{"compound": "Ag2ZnF8", "space_group": "P2_1/c, #14", "method": "r2SCAN", "highest polar longitudinal frequency [cm-1]": 625}
{"compound": "Ba2NdSbO6", "space_group": "R-3", "method": "r2SCAN", "remark": "4f levels left out", "computed band gap [eV]": 4.80}
{"compound": "MnFe2Co3", "space_group": "P4/mmm, #123", "method": "r2SCAN", "highest phonon frequency [cm-1]": 329, "mean phonon frequency [cm-1]": 236, "Debye temperature of the mean phonon frequency [K]": 452, "widest phonon gap [cm-1]": 0, "zero point energy [meV/atom]": 43.9, "isochoric specific heat at 298 K [J/(g K)]": 0.390}
{"compound": "Mg2MnAsO6", "space_group": "P1, #1", "system": "at 300 K", "method": "r2SCAN+U", "cubic forces at classical thermal displacements percent of harmonic": 13, "four phonon percent of heat carrying phonons scattering": 3, "tunnelling percent of conductivity": 3}
{"compound": "Mg2ScSbO6", "space_group": "R3, #146", "method": "r2SCAN", "remark": "signs depend on the cell's orientation", "electrons' part of the Pockels coefficient (r33) [pm/V]": 1.27, "electrons' part of the Pockels coefficient (r13) [pm/V]": -0.29, "electrons' part of the Pockels coefficient (r22) [pm/V]": -0.59, "electrons' part of the Pockels coefficient (r11) [pm/V]": 0.18, "electrons' part of the Pockels coefficient (r51) [pm/V]": -0.29, "electrons' part of the Pockels coefficient (r41) [pm/V]": 0.00}
{"compound": "rocksalt erbium monoantimonide", "space_group": "Fm-3m, #225", "system": "conduction electrons", "method": "HSE06", "Seebeck coefficient at 900 K (doping 1e+18 per cm³) [μV/K]": -13, "Seebeck coefficient at 900 K (doping 1e+19 per cm³) [μV/K]": -13, "Seebeck coefficient at 900 K (doping 1e+20 per cm³) [μV/K]": -15, "Seebeck coefficient at 900 K (doping 1e+21 per cm³) [μV/K]": -24}
{"compound": "ZnIn2Te2S2", "space_group": "P1, #1", "system": "at 300 K", "method": "r2SCAN+rVV10", "lattice thermal conductivity (a) [W/(m K)]": 4.3, "lattice thermal conductivity (b) [W/(m K)]": 5.5, "lattice thermal conductivity (c) [W/(m K)]": 6.2}
{"compound": "HfNiAu", "space_group": "I4mm, #107", "method": "r2SCAN", "electron phonon coupling lambda": 0.22, "three lowest branches share of lambda [%]": 37, "superconducting temperature [K]": 0.00, "superconducting temperature anisotropic [K]": 0.00, "Sommerfeld coefficient with phonon enhancement [mJ/(K² mol of formula units)]": 2.9, "states of both spins at Fermi level [per eV per atom]": 0.34}